First-principles data

hexagonal Ta<sub>2</sub>Fe<sub>3</sub>Co [P6<sub>3</sub>/mmc, No. 194]; PBEsol; net spin moment: 0.39 μ_B/atom
Pd2InF8 [C2/m], Cl substituting for F (site 3 of 3), 1 in 24; PBEsol; substitutional energy: 1.54 eV
tetragonal Ga<sub>6</sub>PAs<sub>5</sub> [P-4m2, No. 115], Ga<sub>As</sub><sup>×</sup> (site 3 of 3), 24-site supercell; PBEsol; average outward displacement of the defect's nearest neighbors: 0.005 Å; maximum atomic displacement in the host lattice: 0.045 Å
Y2RuCo [Fm-3m], (110) surface, 14.1 Å film; WC (remark: doubtful: it includes the strain energy of another functional's geometry); specific surface energy: 1.77 J m⁻²
La2Co2Ge2N [C2/m], (010) surface, 3.9 Å film; HSE06; work function: 3.58 eV
cubic MnRhTe [F-43m, No. 216]; HSE06 (remark: doubtful: it includes the strain energy of another functional's geometry); formation enthalpy: -0.61 eV per atom
orthorhombic Cd1 Hg2 S1 Se1 Te1 [Imm2]; r²SCAN; average nearest-neighbor distance around Hg (CN = 4): 2.733 Å
α-Y<sub>2</sub>NCl<sub>3</sub>, O<sub>Cl</sub> (3-fold site), on 1 of 12 sublattice sites; PBEsol; substitutional energy: 0.96 eV